We ran HSE12 on PtNi3Si2 (space group P-6m2) and found that its DOS within ~0.2 eV of EF is 0.287 states/eV per atom.
When tetragonal Sc₃Au₂In (space group P4/mmm, no. 123) is calculated with rev-vdW-DF2, the DOS within ~0.2 eV of EF is 0.792 states/eV per atom.